First-principles data

compound & space group & system & functional & remark & result \\
\hline
α-quartz SiO2 & P3221 & Sc on Si's site, charge 0, spin 1/2, about C1 symmetry & HSE06 & HSE06, which gave the structure, may spread the hole too far & spin population summed over all O atoms 1.03 electrons; spin population summed over all Sc atoms -0.02 electrons; spin population summed over all Si atoms -0.01 electrons \\
wurtzite zinc oxide & - & V$_{\mathrm{O}}$-V$_{\mathrm{Zn}}$ pair, q = +1, S = 1/2, approximately C1 symmetry & DD-PBE0 on HSE06 geometries & - & spin population summed over all O atoms 0.98 electrons; spin population summed over all Zn atoms 0.02 electrons \\
anatase titanium dioxide & - & V$_{\mathrm{Ti}}$, Q = 0, S = 1, ~C1 & DD-PBE0 on HSE06 geometries & the state is in doubt & spin population summed over all O atoms 1.99 electrons; spin population summed over all Ti atoms 0.01 electrons \\
cubic yttrium oxide & - & V$_{\mathrm{Y}}$, charge state +1, S = 1, Y site with 6 O neighbors at 2.28 Å on average, approximate C1 symmetry & r2SCAN on HSE06 geometries & the state is in doubt & spin population summed over all O atoms 2.03 electrons; spin population summed over all Y atoms -0.03 electrons \\
monoclinic ZrO2 & P21/c & Ti on Zr's site, charge -2, spin 1, about C1 symmetry & r2SCAN on HSE06 geometries & - & spin population summed over all O atoms 0.28 electrons; spin population summed over all Ti atoms 1.46 electrons; spin population summed over all Zr atoms 0.26 electrons \\
tetragonal strontium titanate & #140 & V$_{\mathrm{Ti}}$, q = -1, S = 1/2, approximately C1 symmetry & DD-PBE0 on HSE06 geometries & this charge is never the stable one; the state is in doubt; some of the distortion may be the host's own & spin population summed over all O atoms 1.00 electrons; spin population summed over all Sr atoms 0.00 electrons; spin population summed over all Ti atoms 0.00 electrons \\
silicon-I & - & Pt$_{\mathrm{Si}}$-O$_{\mathrm{i}}$ pair, net charge -1, electron spin 1/2, roughly Cs local symmetry & DD-PBE0 on HSE06 geometries & sensitive to the k-mesh & spin population summed over all O atoms 0.00 electrons; spin population summed over all Pt atoms 0.20 electrons; spin population summed over all Si atoms 0.80 electrons \\
rutile tin dioxide & - & V$_{\mathrm{Sn}}$, q = -3, S = 1/2, approximately C1 symmetry & DD-PBE0 on HSE06 geometries & - & spin population summed over all O atoms 1.01 electrons; spin population summed over all Sn atoms -0.01 electrons \\